Task: estimate the r2SCAN+rVV10 result for SiMe3(NHSiMe3) adsorbed on Ru(0001), with a quarter layer of O in hcp hollows (2×2) (coverage 0.99 per nm², intact).
Answer: Bader charge on the adsorbate (net, positive for electron loss) 0.13 e and work function change upon adsorption -1.00 eV

Q: What does HSE06 give for Ti on Si's site in β-Si3N4 (P63/m) (charge -2, spin 1, about Cs symmetry, nucleus: Si with 4 N at 1.65 to 1.77 Å, 2.82 Å from the atom with the most spin)?
A: The atomic spin population (Voronoi partitioning) is 0.023 electrons, the N_s↑ − N_s↓ in the atom's PAW sphere is 0.002 electrons, the integrated p spin density inside the atomic PAW sphere is 0.003 electrons and the d contribution to the site's PAW-sphere spin magnetisation is 0.006 electrons.

Q: What does rev-vdW-DF2//r2SCAN+rVV10 give for EtSH adsorbed on amorphous InGaZnO4 with 6.9 OH per nm² (coverage 0.86 per nm², intact) (remark: not checked against measurements; one small patch, and a learned potential made the glass; the surface is metastable, as it has a lower form)?
A: The adsorption energy (negative if bound) is -0.66 eV.

Task: estimate the rev-vdW-DF2 result for the Rh_2 cluster on α-cristobalite SiO2(101) (2.4 OSiMe3/nm², 2.4 OH/nm²) (lowest form found, unreacted with the surface) (remark: the same calculation in r2SCAN+rVV10 missed its lab check; may include a change of the surface itself; an atom lies within the surface; rests on an intact structure that is metastable against reacting with the surface; the flat form isn't level).
Answer: energy per metal atom referenced to the bulk phase of the metal 3.57 eV and energy released per atom on forming the adsorbed cluster from free gas-phase atoms (positive if exothermic) 2.55 eV

Q: What does r2SCAN + Boltzmann transport with a constant mean free path give for Ca2Pd3Ge (R-3m) (r2SCAN structure) (remark: this method missed its lab check; a component's sign depends on the scattering that is assumed; the bands' parts of the mean Hall coefficient nearly cancel, so unequal scattering could change even its sign)?
A: The ordinary low-field Hall coefficient R_H for B ∥ a at 295 K (negative for electrons) is -3.82 ×10⁻¹⁰ m³/C, the low-field ordinary Hall coefficient R_H at 295 K for B ∥ c is 0.713 ×10⁻¹⁰ m³/C and the 295 K ordinary Hall coeff. (low field, avg. over directions, − for electrons, + for holes) is -2.31 ×10⁻¹⁰ m³/C.

Q: What does r2SCAN molecular dynamics give for the germanium recoil atom in ordered Si0.5Ge0.5 (#216) (bonded to 4 Si, 144-atom cell at 0 K, kicked about 3° off [-1-1-1], 3° from pointing at a bonded neighbour, on a line that passes 0.1 Å from the Si atom 2.4 Å ahead) (remark: not checked against measurements)?
A: The TDE for any surviving defect is 11.4 eV and the threshold displacement energy for Frenkel pair formation (not necessarily involving the struck atom) is 11.4 eV.

Task: estimate the harmonic transition-state theory on RPBE//rev-vdW-DF2 result for CHCHCHC* → CHCHC* + CH* on the Si-terminated ZrSi2(021) surface (c < a < b).
Answer: decadic logarithm of the forward rate coefficient in s⁻¹ at 200 °C 0.4, decadic logarithm of the forward rate coefficient in s⁻¹ at 300 °C 2.6, decadic logarithm of the forward rate coefficient in s⁻¹ at 400 °C 4.2 and log10 k_b (s⁻¹ per site, unit coverages) at 300 °C -4.2

Task: estimate the rev-vdW-DF2//r2SCAN+rVV10 result for a full inhibitor layer of CF3COOH (bound by CF3COOH → C2OF3* + O* + ½ H2) on clean (110) surface of molybdenum (1.54 nm² cell, 3.9 molecules per nm²) (remark: r2SCAN+rVV10 missed its lab check on layers' densities and losses; the first product reacted further).
Answer: mean per-molecule reaction energy (ΔE) -3.49 eV and reaction energy for returning the most weakly bound molecule to the layer -2.40 eV